Simulation summary

## BrHOSr (C2/m)
HISS results
theoretical bandgap energy: 6.3 eV

## Hf₃Ir₆Sc₂Y (Immm)
SG4 results
theoretical bandgap energy: 0.0 eV

## rock-salt ZrN (Fm-3m), Cr substituting for Zr, 12.5% Cr
DFT-r2SCAN results
cell length a: 4.543 Å
average of the 6 shortest interatomic distances from the doping site: 2.188 Å
relative change in volume per atom: -2.817 %

## AuInSc (P6₃/mmc), (101̄0) facet, 16.5 Å thick
DFT (LDA) results
density of states N(E) averaged over approximately E_F ± 0.2 eV: 0.600 states/eV per atom

## InSTe (Cmcm)
DFT-PBEsol results
remark: without LO-TO splitting
highest optical phonon frequency at Γ: 241 cm⁻¹

## calcium hafnium oxide (CaHfO₃) (R3̄)
DFT-PBEsol results
theoretical bandgap energy: 5.0 eV

## Ba5AgZn4 (P4/mmm), (110) surface, 11.3 Å film
DFT-r2SCAN results
density of states N(E) averaged over approximately E_F ± 0.2 eV: 0.988 states/eV per atom

## Sb₂Sc₂YZr (I4mm), (100) facet, 4.2 Å thick
DFT-r2SCAN results
theoretical bandgap energy: 0.0 eV

## AsLa₂P (P4/mmm), (110) facet, 6.0 Å thick
DFT-HSE06 results
theoretical bandgap energy: 0.5 eV

## TaV2Fe3 (P4/mmm), neutral Ta vacancy, 24-atom cell
PBEsol+DMFT results
maximum dynamically screened moment of a d shell in the paramagnetic state: 0.550 μ_B
largest instantaneous d-shell magnetic moment: 1.869 μ_B

## CuIO₆Sr (P312), (112̄0) facet, 10.3 Å thick
DFT-PBEsol results
largest on-site spin moment: 0.439 μ_B

## Ir₃La₂PdSi₄ (P4̄m2), neutral La-site vacancy, 30-atom host supercell, chemical potentials taken from the elemental phases
optB88-vdW results
remark: doubtful: it includes the strain energy of another functional's geometry
ΔE_f: 4.4 eV